Simulation summary

Crystal; Space group; Theory; Result
Rh2GaAl; Fm-3m; r²SCAN; "imaginary part of the dielectric constant due to interband transitions at 3 eV 12; imaginary part of the dielectric constant due to interband transitions at 5 eV 4.6"
AuNi3N; Pmmm; r²SCAN; "imaginary part of the dielectric constant due to interband transitions at 3 eV 13; imaginary part of the dielectric constant due to interband transitions at 5 eV 6.3"
Ir4Ru5Nb4; I4/m; r²SCAN; "imaginary part of the dielectric constant due to interband transitions at 3 eV 31; imaginary part of the dielectric constant due to interband transitions at 5 eV 13"
IrYO5; C2/c; r²SCAN; "imaginary part of the dielectric constant due to interband transitions at 0.5 eV 5.1; imaginary part of the dielectric constant due to interband transitions at 0.75 eV 2.5; imaginary part of the dielectric constant due to interband transitions at 1 eV 2.8; imaginary part of the dielectric constant due to interband transitions at 1.25 eV 3.5; imaginary part of the dielectric constant due to interband transitions at 1.5 eV 5.3; imaginary part of the dielectric constant due to interband transitions at 2 eV 9.7"
Ga6CuRuBa2; R-3m; r²SCAN; "imaginary part of the dielectric constant due to interband transitions at 3 eV 14; imaginary part of the dielectric constant due to interband transitions at 5 eV 5.9"
Ir2CuSn; Fm-3m; r²SCAN; "imaginary part of the dielectric constant due to interband transitions at 0.5 eV 13; imaginary part of the dielectric constant due to interband transitions at 0.75 eV 16; imaginary part of the dielectric constant due to interband transitions at 1 eV 20; imaginary part of the dielectric constant due to interband transitions at 1.25 eV 23; imaginary part of the dielectric constant due to interband transitions at 1.5 eV 22; imaginary part of the dielectric constant due to interband transitions at 2 eV 18"
ZnIr3Ca3; Cmcm; r²SCAN; "imaginary part of the dielectric constant due to interband transitions at 3 eV 11; imaginary part of the dielectric constant due to interband transitions at 5 eV 5.7"
In4IrNiSr2; Amm2; r²SCAN; "imaginary part of the dielectric constant due to interband transitions at 0.5 eV 70; imaginary part of the dielectric constant due to interband transitions at 0.75 eV 38; imaginary part of the dielectric constant due to interband transitions at 1 eV 26; imaginary part of the dielectric constant due to interband transitions at 1.25 eV 25; imaginary part of the dielectric constant due to interband transitions at 1.5 eV 20; imaginary part of the dielectric constant due to interband transitions at 2 eV 13"
AlV3; P4/mmm; r²SCAN; "imaginary part of the dielectric constant due to interband transitions at 0.5 eV 35; imaginary part of the dielectric constant due to interband transitions at 0.75 eV 37; imaginary part of the dielectric constant due to interband transitions at 1 eV 34; imaginary part of the dielectric constant due to interband transitions at 1.25 eV 31; imaginary part of the dielectric constant due to interband transitions at 1.5 eV 30; imaginary part of the dielectric constant due to interband transitions at 2 eV 26"
RuZr3Sc3Te2; P-62m; r²SCAN; "imaginary part of the dielectric constant due to interband transitions at 3 eV 13; imaginary part of the dielectric constant due to interband transitions at 5 eV 7.2"
Ag3SrGe; P4/nmm; r²SCAN; "imaginary part of the dielectric constant due to interband transitions at 0.5 eV 30; imaginary part of the dielectric constant due to interband transitions at 0.75 eV 21; imaginary part of the dielectric constant due to interband transitions at 1 eV 24; imaginary part of the dielectric constant due to interband transitions at 1.25 eV 28; imaginary part of the dielectric constant due to interband transitions at 1.5 eV 24; imaginary part of the dielectric constant due to interband transitions at 2 eV 26"
Ce2Ru2Sn; Cmmm; r²SCAN; "imaginary part of the dielectric constant due to interband transitions at 3 eV 22; imaginary part of the dielectric constant due to interband transitions at 5 eV 11"